## host-network oxygen near the interface of a-InGaZnO4 covered by a-Al2O3, 2.0 Å into the amorphous Al2O3 from interface 2, total charge +1, reaction: O-H → H on another O, sought towards the channel's middle
HISS + transition-state theory with a kT/h prefactor results
remark: one path at one site in one model; not checked against measurements
log₁₀ of the forward reaction rate (s⁻¹) including zero-point energy at 125 °C: 8.7
log₁₀ of the forward reaction rate (s⁻¹) including zero-point energy at 400 °C: 10.7

## (100) slab in vacuum with 8 cation layers cleaved from bulk rock-salt MgO (space group Fm-3m), 1:1 replacement of oxygen by NH, 2 per side in a 35 Å² (2×2) cell
r2SCAN+rVV10 results
remark: not checked against measurements
average M–NH bond length for surface NH coordinated to 5 cations: 2.16 Å
average Bader charge of surface NH bonded to 5 cations: -1.62 e
⟨M–O⟩ bond length of 5-coordinated surface O atoms: 2.08 Å
average Bader charge of surface O_5c: -1.68 e

## perovskite-type NdLuO3, Pnma, stress-free, axes a_pc ≤ b_pc ≤ c_pc
PBEsol on r2SCAN+rVV10 geometries results
remark: not checked against measurements
average Born effective charge of Nd along the a axis: 4.15 e
⟨Z*_bb⟩ of Nd: 4.15 e
mean cc component of the Born effective charge tensor of Nd: 3.52 e
average Born effective charge of Lu along the a axis: 3.85 e
⟨Z*_bb⟩ of Lu: 3.85 e
mean cc component of the Born effective charge tensor of Lu: 3.76 e

## combined attack of HF and H3O⁺ on an Y(OH)F(H2O)-OY(OH)2(H2O) cluster representing Y2O3 with Y–O bond rupture in aqueous medium, 3 extra explicit H2O, [preassociated etchant] = 1 M, via initial coordination of the entering group to the metal
LC-ωPBE-D3(BJ)/SMD//B3LYP-D4 results
remark: this method missed its lab check; rough, as its top isn't a saddle; the metal has fewer neighbors than in many solids, so may react far more easily than its film; the metal may hold too few waters; ωB97M-V's barriers on metals are below measured ones; forms with a further bridge, which can be much lower, were left out
free energy of activation ΔG_act (25 °C, max. rise from reactants or any prior minimum): 48.1 kJ/mol
log10 of the Eyring rate constant per bond (s⁻¹) at 25 °C and 1 M preassociated etchant: 4.4

## Si2N2O [Cmc21], vacancy of N next to interstitial H, charge +1, spin 1/2, about C1 symmetry, nucleus: Si with 1 H at 1.55 Å, 1 O at 1.59 Å and 2 N at 1.69 to 1.71 Å, 3.52 Å from the atom with the most spin, mean of 2 alike
PBEsol on HSE06 geometries results
remark: this charge is never the stable one; the isotropic part lacks core polarization
²⁹Si Fermi contact term: -196 MHz
axial spin-dipolar term b of the ²⁹Si A-tensor (A∥ = a_iso + 2b): -17.5 MHz

## Ge(100)-2×1:H, with a single H on every dimer atom, reaction Ge-H* + GeH4 → Ge-GeH3* + H2, 1.28 nm² supercell
HSE06-D3(BJ)//r2SCAN+rVV10 results
remark: r2SCAN+rVV10 missed its lab check on barriers; other bonds change too
energy barrier with respect to the adsorbed state: 1.86 eV
transition-state energy referenced to the reactants at infinite separation: 1.54 eV

## arsenic-doped 4H-SiC (P6_3mc) with [As_C] = 7.6×10²⁰ cm⁻³ (1.56% of that sublattice), periodic neutral impurity centers of 3m symmetry, hexagonal site with a first shell of 4 Si, pristine r2SCAN lattice vectors, non-SOC calculation
DFT-r2SCAN results
remark: not checked against measurements; another form is close in energy, and other methods may prefer it
free electrons per dopant: 1

## Y-doped polar orthorhombic ZrO2 (Pca2₁) with Y on 6.25% of cation sites and charge-compensating vacancies on 1.56% of O sites, (111) growth plane, -1% biaxial strain, disorder represented by a single quasi-random Zr30Y2O63 supercell
r2SCAN+rVV10 results
cell volume per cation: 33.90 Å^3
mean anion polar displacement (fluorite reference): 0.275 Å
mean of the two in-plane normal stresses (positive in tension): -3.5 GPa

## tetragonal (P42/nmc) ZrO2 with Lu on 3.12% of the cation sites and Ta on 3.12% of the cation sites, stress-free, one quasi-random Zr30LuTaO64 cell
r2SCAN+rVV10 results
mean BEC of Lu: 3.97 e
mean BEC of Zr: 5.45 e
mean BEC of Ta: 6.16 e
mean BEC of O: -2.71 e

## bare AlN (10-10) substrate, C atom (bonded to O, and to Al of the surface) of intact adsorbed CO, θ = 1.08 nm⁻²
r2SCAN+rVV10 results
carbon–oxygen bond length: 1.13 Å
length of the C-Al bond to the substrate: 2.15 Å
height along the surface normal, measured from the adsorbate-free slab's topmost heavy atom: 1.7 Å

## gallium nitride, complex formed by a hydrogen interstitial defect and a fluorine interstitial defect, charge +1, spin 1/2, about C1 symmetry, nucleus: Ga with 4 N at 1.93 to 1.96 Å, 4.32 Å from the atom with the most spin
r2SCAN on HSE06 geometries results
remark: a lower, rearranged state exists; the isotropic part lacks core polarization; in a test radical the isotropic part was over 25% off the all-electron value
gallium-69 contact hyperfine constant: 19.5 MHz
axial hyperfine coupling constant b of ⁶⁹Ga (with A∥ = a + 2b): 5.21 MHz

## GaH2⁺ + NH3 dissociation channel of isolated GaH2(NH3)⁺
ωB97M-V//ωB97X-D3(BJ) results
remark: not checked against measurements
ΔE_diss(0 K): 2.07 eV